formula  space group  system  functional  remark  result  lab value
vanadium aluminium carbide MAX phase  P6₃/mmc  neutral Al_V center, relative to the pure elements, supercell of 32 atoms  PET-OMAD-S (machine-learned potential)  -  formation enthalpy 1.53 eV  -
Al₄PAs₂Sb  R3m  (11-20) slab, 10.2 Å slab  AM05  doubtful: it includes the strain energy of another functional's geometry  E_surf 0.68 J/m^2  -
wurtzite-derived zinc silicon nitride  -  (100) slab, 13.1 Å slab  GGA-PBEsol  -  E_surf 2.09 J/m^2  -
tetragonal silicon(IV) sulfide  I-42d  (110) slab, 11.4 Å slab  GGA-PBEsol  -  E_surf 0.70 J/m^2  -
In₂SbBi  P2₁/m  (010) slab, 9.7 Å slab  GGA-PBEsol  -  ⟨dNN⟩ 3.022 angstrom; vertical distance between the film's topmost and bottommost nuclei 7.190 angstrom; smallest interatomic separation 2.971 angstrom  -
Cd₄SSeTe₂  R3m  neutral Te_S center, periodic cell with 32 atoms  GGA-PBEsol  -  average nearest-neighbor outward relaxation at the defect site 0.191 angstrom; largest atomic shift in the host crystal 0.195 angstrom  -
ordered Hf₀.₅Zr₀.₅O₂  Pc  (010) slab, 15.1 Å slab  HSE06@PBE  -  E_vac − E_CBM 2.89 eV  -
GeSi₂N₄  Pm  neutral Ge_Si center (site 1 of 4), periodic cell with 28 atoms  HSE06@PBE  -  calculated widest gap in the density of states around EF 4.973 eV; calculated HOMO-LUMO gap 4.973 eV  -
hafnon (hafnium(IV) silicate)  -  Sb_Hf center, 1 out of 6  GGA-PBEsol  -  calculated widest gap in the density of states around EF 2.660 eV; calculated HOMO-LUMO gap 0.000 eV  undoped HfSiO4 (amorphous): band gap 6.0 eV
cobalt metal  Fm-3m  Ni_Co center, doped with 12.5% nickel  revPBE  -  electronic density of states near the Fermi level (within about 0.4 eV) 1.060 states/eV per atom; spin polarization around the Fermi energy -72.85 %; total magnetization of the cell 12.5 Bohr magnetons; largest on-site spin moment 1.712 Bohr magnetons  -
AgAu  -  slab cut parallel to the (11-20) plane, slab thickness ca. 9 Å, Miller indices {110} in the underlying cubic lattice, Mg substitution at the outermost Ag positions  GGA-PBE  -  work function 3.53 eV  -
Al₂NP  R3m  (11-20) slab, 6.9 Å slab  rSCAN  -  IP 5.52 eV  -